Simulation summary

r2SCAN run on orthorhombic Sb₄Se₃Te₃ (space group #71), (010) surface plane, 9.1 Å film finished: mean distance to the nearest neighbour = 2.858 Å, distance between the film's outermost nuclei = 6.156 Å, shortest distance between two atoms = 2.750 Å
HSE06 run on trigonal Pb₂CdSeTe₂ (space group #156), (112̄0) surface plane, 4.4 Å film finished: mean distance to the nearest neighbour = 2.834 Å, distance between the film's outermost nuclei = 2.639 Å, shortest distance between two atoms = 2.687 Å
r2SCAN run on hexagonal Y₃PtAl₃Ge₂ (space group #189), (101̄0) surface plane, 6.0 Å film finished: mean distance to the nearest neighbour = 2.742 Å, distance between the film's outermost nuclei = 4.911 Å, shortest distance between two atoms = 2.672 Å
r2SCAN run on CaSn2Bi2 (space group R-3m), (10-11) surface, 7.7 Å film finished: mean distance to the nearest neighbour = 2.968 Å, distance between the film's outermost nuclei = 7.447 Å, shortest distance between two atoms = 2.831 Å